Calculations on the reaction CHCC* → CHC* + C* on Ru(10-11) with r²SCAN+rVV10//rev-vdW-DF2 (remark: the same calculation in rev-vdW-DF2 missed its lab check) yield a forward activation barrier from the adsorbed reactant of 0.87 eV.

With optB88-vdW//rev-vdW-DF2, we obtain for the elementary step CH₃C(CH₃)OH* + * → CH₃C(CH₂)OH* + H* on Rh(111) (remark: the same calculation in rev-vdW-DF2 missed its lab check) a forward activation barrier from the adsorbed reactant of 0.63 eV.

Calculations on decomposition of adsorbed Mo(CO)2(NO) to adsorbed Mo(CO)(NO) and adsorbed CO on the Mo(110) surface with RPBE//rev-vdW-DF2 (remark: the barrier may be far too high, as the path may not begin at the reactant's lowest pose) yield a forward activation barrier from the adsorbed reactant of 0.40 eV.

With RPBE//rev-vdW-DF2, we obtain for the reaction Al(Me-amd)I* → Al(Me-amd)* + I* on Al-terminated θ-CuAl2(001) (Me-amd: N,N'-dimethylacetamidinate) a forward activation barrier from the adsorbed reactant of 0.64 eV.

With rev-vdW-DF2, we obtain for the bond scission of adsorbed SiBr₃N(CH₃)₂ that gives N(CH₃)₂* and SiBr₃* on the Si-terminated (101̄2) surface of TaSi₂ (remark: this method missed its lab check) a forward activation barrier from the adsorbed reactant of 1.00 eV and a transition-state energy referenced to the vapour-phase reactant of 0.21 eV.

With RPBE//rev-vdW-DF2, we obtain for the reaction Ti(CH3)2Cp2* → Ti(cyclo[CCHCHCHCH])(CH3)2(Cp)* + H* on Si-terminated C54-TiSi2(111) (remark: the reactant is unbound in this method, so this means little) a forward activation barrier from the adsorbed reactant of 1.58 eV.

With r²SCAN+rVV10//rev-vdW-DF2, we obtain for the reaction Al(N(CH3)2)F2* → AlF2* + N(CH3)2* on Al/Ir-terminated IrAl(110) (remark: the same calculation in rev-vdW-DF2 missed its lab check) a forward activation barrier from the adsorbed reactant of 0.91 eV and a transition-state energy referenced to the vapour-phase reactant of -1.99 eV.

Calculations on the reaction Al(Me-amd)* → Al* + Me-amd* on Al/Rh-terminated RhAl(110) (Me-amd: N,N'-dimethylacetamidinate) with rev-vdW-DF2 (remark: this method missed its lab check; DFT didn't follow the whole path) yield a forward activation barrier from the adsorbed reactant of 1.29 eV.

Calculations on the reaction Ir(acac)2* → Ir(acac)* + acac* on Ir(111) (acac: acetylacetonate) with rev-vdW-DF2 (remark: this method missed its lab check; the barrier may be too low, as DFT didn't follow the whole path; DFT didn't follow the whole path; the saddle is mainly another motion than the bond's breaking) yield a forward activation barrier from the adsorbed reactant of 0.94 eV.

With RPBE//rev-vdW-DF2, we obtain for CH₃C(CH₂)NCHC(ads) → CH₂C(CH₂)NCHC(ads) + H(ads) on Ni-terminated δ-Ni₂Si(100) (axes b < a < c) (remark: the surface itself rearranges) a forward activation barrier from the adsorbed reactant of 1.01 eV.

With optB88-vdW//rev-vdW-DF2, we obtain for the reaction Mo((CH3)3CN)(N(CH3)2)* → Mo(N(CH3)2)* + (CH3)3CN* on Mo/N-terminated β-Mo2N(001) (remark: the same calculation in rev-vdW-DF2 missed its lab check; the program warned about an electronic state; a much lower path may exist; an earlier saddle may be higher) a forward activation barrier from the adsorbed reactant of 1.58 eV.

Calculations on the reaction cyclo[CCHCHCHCH]* → cyclo[CCCHCHCH]* + H* on Si-terminated CoSi₂(111) with RPBE//rev-vdW-DF2 yield a forward activation barrier from the adsorbed reactant of 1.00 eV.

Calculations on SiC* → C* + Si* on Al/Ni-terminated NiAl(110) with optB88-vdW//rev-vdW-DF2 (remark: the same calculation in rev-vdW-DF2 missed its lab check) yield a forward activation barrier from the adsorbed reactant of 0.75 eV.

Calculations on HI* dissociation to H* and I* on the Al/Co-terminated CoAl(110) surface with r²SCAN+rVV10//rev-vdW-DF2 (remark: the same calculation in rev-vdW-DF2 missed its lab check; the saddle is mainly another motion than the bond's breaking; the slab's lower magnetic state isn't used) yield a forward activation barrier from the adsorbed reactant of 0.03 eV and a transition-state energy referenced to the vapour-phase reactant of -0.74 eV.

With r²SCAN+rVV10//rev-vdW-DF2, we obtain for SiClN(CH₃)₂* → SiN(CH₃)₂* + Cl* on the Si-terminated tetragonal MoSi₂(112) surface (remark: the same calculation in rev-vdW-DF2 missed its lab check) a forward activation barrier from the adsorbed reactant of 0.55 eV.

With r²SCAN+rVV10//rev-vdW-DF2, we obtain for the decomposition of chemisorbed or physisorbed CH₂C(NH₂)NH₂ to surface-bound CH₂C(NH)NH₂ and H on Ni/Si-terminated NiSi(111) (remark: the same calculation in rev-vdW-DF2 missed its lab check; the surface itself rearranges) a forward activation barrier from the adsorbed reactant of 0.74 eV and a transition-state energy referenced to the vapour-phase reactant of -1.84 eV.

Calculations on H atom transfer from adsorbed AlH(CH₃)₂F to the Al-terminated Al₃Ti(110) surface, leaving Al(CH₃)₂F* with rev-vdW-DF2 (remark: this method missed its lab check) yield a forward activation barrier from the adsorbed reactant of 0.07 eV.